Simulation summary

| crystal | space group | system | functional | remark | result |
|---|---|---|---|---|---|
| InGa3Sb2N6 | P3m1 | - | DFT (PBEsol) | - | electronic density of states near the Fermi level (within about 0.4 eV) 0.170 states/eV per atom |
| HfTi3Si4 | Pmmn | - | DFT-LDA | - | electronic density of states near the Fermi level (within about 0.4 eV) 0.580 states/eV per atom |
| Zr3NbO8 | Pmm2 | - | DFT (PBEsol) | doubtful | electronic density of states near the Fermi level (within about 0.4 eV) 0.302 states/eV per atom |
| As1 Hf2 P1 Ru2 | P6̄ | - | DFT-LDA | - | electronic density of states near the Fermi level (within about 0.4 eV) 0.480 states/eV per atom |
| Mo1 N2 Nb1 | P3̄m1 | P3̄m1-ordered, unlike-pair fraction 25% | r2SCAN meta-GGA | - | electronic density of states near the Fermi level (within about 0.4 eV) 0.392 states/eV per atom |
| Mo3 Re1 S8 | Pmm2 | - | r2SCAN+rVV10 | - | electronic density of states near the Fermi level (within about 0.4 eV) 0.230 states/eV per atom |
| Mo3 N2 V1 | C2/m | - | DFT (PBE) | - | electronic density of states near the Fermi level (within about 0.4 eV) 0.589 states/eV per atom |
| Ir3NiSi8 | Pmmm | - | WC | - | electronic density of states near the Fermi level (within about 0.4 eV) 0.278 states/eV per atom |
| Al6 C10 Hf3 Zr3 | P3m1 | at p = 5 GPa | DFT (PBEsol) | - | electronic density of states near the Fermi level (within about 0.4 eV) 0.089 states/eV per atom |
| Al4 In2 N5 Sb1 | P3m1 | -2% biaxial strain parallel to (0001) | DFT-LDA | - | electronic density of states near the Fermi level (within about 0.4 eV) 0.112 states/eV per atom; energy relative to the unstrained structure 12.11 meV per atom; average of the two in-plane principal stresses (tension taken as positive) -7.207 GPa |
| C7 Ge1 Pb2 Si6 | P3m1 | -1.2% biaxial strain parallel to (0001) | DFT-LDA | - | electronic density of states near the Fermi level (within about 0.4 eV) 0.122 states/eV per atom; energy relative to the unstrained structure 4.888 meV per atom; average of the two in-plane principal stresses (tension taken as positive) -4.943 GPa |
| Mo2 N3 W1 | P3̄m1 | uniaxial [0001] strain of +2% | DFT (PBE) | - | electronic density of states near the Fermi level (within about 0.4 eV) 0.499 states/eV per atom |